Calculated properties

DFT-LDA run on BaPd2InGe in P4/nmm finished: density of states within about 0.2 eV of the Fermi level = 0.613 states/eV per atom
r²SCAN run on CoZrSi3(100) slab in Cmmm, slab thickness = 5.7 Å finished: density of states within about 0.2 eV of the Fermi level = 0.722 states/eV per atom
HSE run on Ag2ScY3(110) slab in P4/mmm, slab thickness = 7.5 Å finished: density of states within about 0.2 eV of the Fermi level = 0.942 states/eV per atom
HSE run on Au4HfSc(010) slab in C2/m, slab thickness = 8.8 Å finished: density of states within about 0.2 eV of the Fermi level = 0.333 states/eV per atom
r²SCAN run on Cu2V, thin (101)-oriented layer, ~10 Å thick ({331} of the parent cubic lattice) finished: density of states within about 0.2 eV of the Fermi level = 0.901 states/eV per atom
r2SCAN+D3(BJ) run on CuAu2(10-10) slab in P-62m, slab thickness = 13.0 Å finished: density of states within about 0.2 eV of the Fermi level = 0.289 states/eV per atom
GGA-PBEsol run on CuNiLa2O6, thin (11-20)-oriented layer, slab thickness of about 11 Å finished: density of states within about 0.2 eV of the Fermi level = 0.336 states/eV per atom
r²SCAN run on HfAuZn4 in P6/mmm, (11-20) surface, 6.4 Å film finished: density of states within about 0.2 eV of the Fermi level = 0.410 states/eV per atom
GGA-PBEsol run on TiRu2Ni3Al4, (110) film, about 8 Å thick, with Si for the outermost Al finished: density of states within about 0.2 eV of the Fermi level = 0.645 states/eV per atom
BEEF-vdW run on PdV in P4/nmm finished: density of states within about 0.2 eV of the Fermi level = 1.219 states/eV per atom
r2SCAN+SOC run on BiSr3S4(100) slab in I4/mmm, slab thickness = 15.0 Å finished: density of states within about 0.2 eV of the Fermi level = 0.126 states/eV per atom
r2SCAN+SOC run on W2Si(010) slab in Fddd, slab thickness = 4.2 Å finished: density of states within about 0.2 eV of the Fermi level = 0.588 states/eV per atom
GGA-PBEsol run on Ga2InRhSc4(10-10) slab in R-3m, slab thickness = 6.8 Å finished: density of states within about 0.2 eV of the Fermi level = 0.767 states/eV per atom
r²SCAN run on MoW5(100) slab in C2/m, slab thickness = 14.2 Å finished: density of states within about 0.2 eV of the Fermi level = 0.661 states/eV per atom
rev-vdW-DF2 run on PtPdSb2(10-10) slab in P-3m1, slab thickness = 7.1 Å finished: density of states within about 0.2 eV of the Fermi level = 0.695 states/eV per atom
r²SCAN run on Sc2MgSe in R-3m finished: density of states within about 0.2 eV of the Fermi level = 0.733 states/eV per atom, mean Fermi velocity = 3.196 10⁵ m/s
HSEsol run on Au5Zn2Ga2 in C2/m, (001) surface, 10.5 Å film (remark: doubtful) finished: density of states within about 0.2 eV of the Fermi level = 0.205 states/eV per atom
DFT-LDA run on PdTiGe(11-20) slab in P-6m2, slab thickness = 10.6 Å finished: density of states within about 0.2 eV of the Fermi level = 0.783 states/eV per atom
DFT-LDA run on ZnPt2RhSc4 in R-3m finished: density of states within about 0.2 eV of the Fermi level = 0.605 states/eV per atom
MS-PBEl run on RhLaP(110) slab in I41md, slab thickness = 5.8 Å finished: density of states within about 0.2 eV of the Fermi level = 0.584 states/eV per atom
DFT-LDA run on CoScGe, thin (10-10)-oriented layer, thickness ≈ 11 Å, indices referred to the ordered cell finished: density of states within about 0.2 eV of the Fermi level = 0.881 states/eV per atom
r²SCAN run on Cu2ZrSi2(100) slab in I4/mmm, slab thickness = 5.6 Å (remark: doubtful) finished: density of states within about 0.2 eV of the Fermi level = 0.329 states/eV per atom
mBEEF run on La3Zn2Ga in Cmmm, (100) surface, 5.2 Å film finished: density of states within about 0.2 eV of the Fermi level = 0.962 states/eV per atom
r2SCAN+SOC run on La3RhAg2In3 in P-62m, (10-10) surface, 19.5 Å film finished: density of states within about 0.2 eV of the Fermi level = 0.820 states/eV per atom